Simulation summary

Formula; Space group; Case; Functional; Remark; Result
reaction Mo(CO)6* + O* → Mo(CO)5* + CO2* on Mo(110) precovered with 9.1 O per nm²; -; cell cross-section 1.75 nm^2; rev-vdW-DF2; "the barrier may be too high, as the path starts above the reactants' lowest state; the saddle has no imaginary mode on a rigid slab"; "Mo-C bond length in the transition state (breaking bond) 2.40 angstrom; C–O distance in the transition state, forming bond 1.41 angstrom; net atomic Bader charges summed over the adsorbate in the transition state -2.67 e; ZPE difference between transition state and initial state 0.04 eV"
low-density amorphous InGaZnO4 (4.75 g/cm³); -; "Ga atom (with a share of the trapped electrons; neighbours O at 1.89, 1.90 and 1.91 Å; nearest metal Zn at 2.49 Å; 3.44 Å from the defect) at interstitial H (charge -1; as a hydroxyl; nearest metals In at 2.5 Å, Zn at 2.6 Å, In at 2.8 Å, Zn at 2.8 Å and Zn at 2.8 Å)"; r²SCAN ΔSCF; "not checked against measurements; a learned potential made the glass; metals trap two of the electrons, and in HSE06 such forms are almost never as stable as charge +1; includes a lasting rearrangement of the glass; without the cell's charged background, about 0.2 eV higher per unit of positive charge"; Ga 2p XPS binding energy shift vs. the mean over Ga atoms in the defect-free film -1.06 eV
gas-phase electron-impact dissociative ionization OsCl4 + e⁻ → Cl⁺ + OsCl3 + 2e⁻; -; -; CCSD(T)//ωB97X-D3(BJ); "not checked against measurements; a ground state's spin is unsure"; thermodynamic threshold energy at 0 K 15.62 eV
atomic nitrogen on bare m-HfO2(-111); -; adsorbate loading of 0.76 per nm²; r²SCAN+rVV10; a bond of the surface opens; "shortest bond length between an N atom of the adsorbate and an Hf atom of the surface 2.07 angstrom; shortest bond length between an N atom of the adsorbate and an O atom of the surface 1.31 angstrom"
a-GaZnO (Ga:Zn = 5:1); -; "Ga atom (bonded to 4 O; 3.96 Å from the defect) at interstitial H (charge +1; as a hydroxyl; nearest metals Ga at 2.5 Å, Zn at 2.6 Å, Ga at 2.8 Å, Ga at 3.4 Å and Zn at 3.5 Å)"; LAK on r²SCAN geometries; "such values missed their lab check; a learned potential made the glass; includes a lasting rearrangement of the glass"; NQCC C_Q for Ga-71 20.8 MHz
intermetallic ScNiSn; Pnma; r2SCAN cell and atomic positions, with c > a > b; PBEsol + Boltzmann transport with a constant mean free path; not checked against measurements; "transverse Lorentz-force magnetoresistance Δρ/ρ (mean over three axes, B × MFP = 100 T nm) 1.9 %; transverse Lorentz-force magnetoresistance Δρ/ρ (mean over three axes, B × MFP = 1000 T nm) 40 %; ordinary (orbital) longitudinal magnetoresistance averaged over three axes at a field–mean-free-path product of 100 T nm 1.1 %; ordinary (orbital) longitudinal magnetoresistance averaged over three axes at a field–mean-free-path product of 1000 T nm 19 %"
elemental silicon; -; germanium–carbon defect pair (Ge_{Si}–C_{i}), charge +1, spin 1/2, about Cs symmetry, nucleus: Si with 1 C at 1.77 Å and 2 Si at 2.29 Å, 1.77 Å from the atom with the most spin; PBEsol on HSE06 geometries; "sensitive to the k-mesh; rough, as it's sensitive to the k-mesh; the isotropic part lacks core polarization"; "²⁹Si Fermi contact term 8.69 MHz; anisotropic HF interaction constant b for ²⁹Si (defined by A∥ = a + 2b) -0.04 MHz"
initially bare amorphous Al2O3 surface at an adsorbed HF coverage of 9.9 nm⁻²; -; 1.11 nm^2 surface supercell; r²SCAN+rVV10; "a rebuilt layer, which a real surface needn't reach; one patch of a glass that a learned potential made; the slab may be too thin"; "mean Bader charge of added F bonded to 1 Al -0.88 e; average F–Al bond length of added F bonded to 1 Al 1.687 angstrom"
low-cristobalite SiO2 (101) facet terminated by single silanols at 4.9/nm²; -; "C atom (in C3H10HfNO2; bonded to 3 H and N) of the adsorbed product of the step O-Hf(NEtMe)2(OH)* + H2O → O-Hf(NEtMe)(OH)2* + HNEtMe (earlier: Hf(NEtMe)4 binds at O-H and loses NEtMe as HNEtMe, then H2O replaces the grafted group's NEtMe with OH, releasing HNEtMe), coverage = 0.61/nm2"; PBEsol ΔSCF on r²SCAN+rVV10 geometries; "its lab check passed, but had no case like this; the product may have lower forms"; BE(C 1s) relative to E_vac of the surface prior to adsorption (single-line experimental calibration) 291.22 eV
H⁻ + HfF3⁺ ion-pair channel of gas-phase HfHF3 under electron impact; -; -; PBE0-D3(BJ)//ωB97X-D3(BJ); not checked against measurements; thermodynamic threshold energy at 0 K 10.73 eV
reaction [CrF2(H2O)4]⁺ + F⁻ ⇌ [CrF3(H2O)3] + H2O in aqueous solution; -; -; r²SCAN-D4/SMD//B3LYP-D4 with 12 explicit outer waters; "the same calculation in ωB97M-V/SMD missed its lab check; the method's mean absolute error on like measurements is 1.9 log units"; log K for binding at 25 °C 2.9
zinc monoxide; -; nitrogen–nitrogen defect pair (NO–NO), charge +1, spin 1/2, about C1 symmetry, nucleus: N with 1 N at 1.18 Å and 2 Zn at 2.10 to 2.11 Å, part of the defect, 1.18 Å from the atom with the most spin; HSE06; this charge is never the stable one; "isotropic hyperfine parameter A_iso of ¹⁴N 5.46 MHz; ¹⁴N dipolar HFCC A_dip (A∥ = A_iso + 2A_dip) 21.2 MHz; ¹⁴N quadrupole coupling constant e²qQ/h 4.97 MHz; asymmetry of the EFG tensor 0.06; atomic spin population (Voronoi partitioning) 0.352 electrons; Ns↑ − Ns↓ in the atom's PAW sphere 0.006 electrons"
amorphous In-Zn oxide (In:Zn = 1:1); -; O atom (neighbours Zn at 1.95 Å (which has 4 O), Zn at 1.97 Å (5 O), Zn at 2.16 Å (5 O), In at 2.17 Å (6 O)), defect-free, quenched sample 3, 1 eV broadening, energy scale calibrated to ZnO's measured peak; r²SCAN with half a core hole; "not checked against measurements; a learned potential made the glass"; "O K-edge σ_abs at peak 1 of 3 0.86 Mb; σ_peak (O K-edge, 2nd of 3 peaks) 0.89 Mb; O K-edge NEXAFS cross section at the 3rd of 3 maxima 0.89 Mb"
gas-phase reaction WO2(OtBu)2 → WO2(OtBu) + OtBu; -; -; PBE0-D3(BJ); not checked against measurements; "bond dissociation enthalpy, ΔH_298 447.2 kJ/mol; entropy of reaction at 298 K and 1 bar 212 J/(mol K)"
amorphous oxide with a metal composition of In:Ga:Zn = 1:3:2; -; "O atom (bonded to 2 In and 1 Ga; 3.49 Å from the defect) at interstitial H (charge -1; as a hydroxyl; nearest metals Ga at 2.4 Å, Ga at 2.5 Å, Ga at 2.5 Å, Ga at 2.7 Å and In at 3.3 Å)"; LAK on r²SCAN geometries; "such values missed their lab check; a learned potential made the glass; it may ionize in a larger cell; metals trap two of the electrons, and in HSE06 such forms are almost never as stable as charge +1"; electric quadrupole coupling constant C_Q of the O-17 nucleus 2.60 MHz
Si(OSiH3)2(CH3)–OSiH3 + NH3 (aqueous Si–O cleavage, low-k organosilicate cluster model); -; 1 M etchant, 3 more waters treated explicitly, associative channel; PBE0-D3(BJ)/SMD//B3LYP-D4; this method missed its lab check; "Gibbs energy change ΔG for forming the prereaction complex from the separated reactants at 25 °C 34.0 kJ/mol; Gibbs energy of activation Δ‡G for TS1 measured from the isolated reactants (formation of the Si-N bond, 25 °C) 72.8 kJ/mol; relative Gibbs energy of the intermediate adduct (25 °C, separated reactants taken as zero) 68.2 kJ/mol; Gibbs free energy of TS2 (Si–O bond cleavage) relative to the separated reactants at 25 °C 131.8 kJ/mol; ΔGPC relative to isolated reactants (T = 25 °C) 72.8 kJ/mol"